Simulation summary

ωB97M-V//ωB97X-D3(BJ) predicts that the fragmentation of gaseous MgO⁺ to Mg⁺ and neutral O (remark: not checked against measurements) has a dissociation energy at 0 K of 2.24 eV.

r2SCAN predicts that an In dopant on an Al site in CuAu-ordered AlGaAs₂ (P4̄m2) (ordered alloy) has a Bader charge of the In atom (defect charge 0) of 0.83 e.

DD-PBE0 on HSE06 geometries predicts that N on C's site next to a vacancy of Si in 3C-SiC (F-43m) (3C polytype, charge 0, spin 3/2, about C3v symmetry, nucleus: Si with 4 C at 1.88 to 1.89 Å, 4.6 Å from the atom with the most spin, mean of 3 alike) (remark: a state with opposed spins is lower; not HSE06's ground state) has a net spin on the atom (in its Voronoi cell) of 0.007 electrons.

rev-vdW-DF2//r2SCAN+rVV10 gives AlMe3 adsorbed on β-Si3N4(0001) with 6.0 F and 6.0 NH per nm² (coverage 0.67 per nm², intact) (remark: not checked against measurements; counts from the monomer, though the vapour can be largely dimers; at best metastable, as a reacted form is lower in r2SCAN+rVV10) an adsorption energy (negative if bound) of -0.59 eV.

rev-vdW-DF2//r2SCAN+rVV10 gives the reaction C4H10O3P* + H2O → BuPO3H2 + OH* at a full inhibitor layer of butylphosphonic acid (bound by BuPO3H2 + OH* → PC4H10O3* + H2O; 5.6 per nm²) on Cu₂O(100) surface bearing 5.6 bridging OH groups per nm², representing the native oxide of copper (supercell area of 1.43 nm²) (remark: r2SCAN+rVV10 missed its lab check on layers' densities and losses) a reaction energy (from the separated reactants to the adsorbed products) of 0.90 eV, a reaction energy (from the separated reactants to the separated products) of 0.95 eV and a desorption energy of the gaseous product of 0.05 eV.

ωB97M-V//ωB97X-D3(BJ) predicts that the gas-phase dissociative electron attachment e⁻ + SiH3(NEtMe) → SiH3 + NEtMe⁻ (remark: not checked against measurements) has a thermochemical threshold energy at 0 K of 3.24 eV.

ωB97M-V/C-PCM//B3LYP-D4 predicts that the aqueous cleavage of the Si-O bond of SiF3-OSi(CH3)3 (a cluster model of a silylated oxide or low-k film) by water (helped by H3PO4) (3 extra explicit H2O, [etchant] = 1 M, associative pathway) (remark: this method missed its lab check) has a Gibbs energy of the reactant complex relative to the separated reactants (25 °C) of 44.7 kJ/mol, a Gibbs energy of the first transition state relative to the separated reactants (Si-O forms, 25 °C) of 59.0 kJ/mol, a Gibbs energy of the first intermediate relative to the separated reactants (adduct, 25 °C) of 34.8 kJ/mol, a Gibbs energy of the second intermediate relative to the separated reactants (adduct, 25 °C) of 30.4 kJ/mol, a Gibbs energy of the third transition state relative to the separated reactants (H transfer, 25 °C) of 61.5 kJ/mol and a Gibbs energy of the third intermediate relative to the separated reactants (adduct, 25 °C) of 47.3 kJ/mol.

r2SCAN+rVV10 gives the etch step CH3F(g) → CH3 (on 1 O) + F (on 1 Ti) (CH3F breaking its C-F bond) on clean rutile TiO₂(110) surface (cell area 1.15 nm²) (remark: not checked against measurements; sensitive to the slab's thickness) an adsorption energy before reaction (negative if bound) of -0.77 eV and a reaction energy (from the separated reactants to the product) of -1.83 eV.

HSE06 on r2SCAN geometries gives an In atom (with a share of the trapped electrons; neighbours O at 2.09, 2.11 and 2.19 Å; nearest metal In at 2.81 Å; 3.85 Å from the defect) at interstitial H (charge -1; as a hydroxyl; nearest metals Zn at 2.4 Å, Ga at 2.5 Å, In at 2.6 Å, In at 2.7 Å and In at 2.8 Å) in In-Ga-Zn oxide (amorphous, 5:1:3 metal atomic ratio) (remark: such values missed their lab check, which had only other elements; a learned potential made the glass; metals trap two of the electrons, and in HSE06 such forms are almost never as stable as charge +1) a quadrupole coupling C_Q of ¹¹⁵In of -317 MHz and a field-gradient asymmetry η of 0.65.

scalar-relativistic r2SCAN predicts that the Si + Tl system (two neutral atoms in free space) (projectile: Si, target: Tl at rest, energy: lab frame, scattering: classical, potential: repulsive part, state: lowest found) (remark: not checked against measurements) has a nuclear stopping cross section (at 114 eV) of 101 eV Å², a nuclear stopping cross section (at 341 eV) of 188 eV Å², a nuclear stopping cross section (at 1137 eV) of 331 eV Å² and a nuclear stopping cross section (at 3412 eV) of 499 eV Å².

r2SCAN + SOC + Boltzmann transport with a constant mean free path gives inverse perovskite InSc₃N (r²SCAN geometry) (remark: the same calculation in r2SCAN missed its lab check) an apparent carrier density from the size of the mean Hall coefficient at 295 K of 1.58 ×10²² cm⁻³ and a Hall mobility at 295 K per nm of mean free path of 1.99 cm²/(V s).

HSE06-D3(BJ)//r2SCAN+rVV10 predicts that the reaction O-H* + HfCp2Me2 → O-Hf(C5H5)Me2* + CpH (HfCp2Me2 = bis(cyclopentadienyl)dimethylhafnium) on methyl-functionalized amorphous SiO₂ (model of SiOCH) with 2.8 Si-CH₃/nm² and 1.4 OH/nm² (supercell area of 1.45 nm²) (remark: r2SCAN+rVV10 missed its lab check on barriers; one patch of a glass that a learned potential made; the slab may have a lower form) has an activation barrier (from the adsorbed state) of 1.22 eV and a transition-state energy (relative to the separated reactants) of 0.35 eV.

PBEsol on r2SCAN geometries predicts that Hf on Ru's site at the top of the slip by 1/3[1-100] on (0001) in Ru (P63/mmc) (remark: not checked against measurements; the reference site may not be converged) has a segregation energy (on the site nearest the fault plane, negative if bound) of -0.676 eV.

transition-state theory on r2SCAN+rVV10 predicts that the reaction GeH4(g) → GeH3* + H* (dissociative adsorption) at the two atoms of one dimer (bare Si and bare Si) on clean Si(001)-(2×1) surface, εxx = εyy = +1.5% (surface supercell of 2.44 nm²) (remark: this method missed its lab check on barriers) has a log10 of the rate of crossing the barrier in s⁻¹ (from the gas at 1 Torr, per free site, 400 °C) of 3.6, a log10 of the rate of crossing the barrier in s⁻¹ (from the gas at 1 Torr, per free site, 600 °C) of 3.5, a log10 of the rate of crossing the barrier in s⁻¹ (from the gas at 1 Torr, per free site, 800 °C) of 3.5, a log10 of the rate of crossing the barrier in s⁻¹ (from the gas at 1 Torr, per free site, 1000 °C) of 3.5, a log10 of the rate constant of crossing the barrier in s⁻¹ (from the adsorbed state, 400 °C) of 10.1 and a log10 of the rate constant of crossing the barrier in s⁻¹ (from the adsorbed state, 600 °C) of 10.6.

r2SCAN with semicore states predicts that an O atom (bonded to 3 In and 1 Ga at 1.85 to 2.28 Å) in amorphous In-Ga-O with In:Ga = 1:1 (undefected host, quenched structure no. 4) (remark: such values missed their lab check; a learned potential made the glass) has a quadrupole coupling C_Q of ¹⁷O of -2.03 MHz.

r2SCAN+rVV10 gives monoclinic (P21/c) Hf0.5Zr0.5O2 with Ce on 12.5% of the cation sites (stress-free, one quasi-random Hf14Zr14Ce4O64 cell) (remark: not checked against measurements) a mean optical permittivity of 4.97.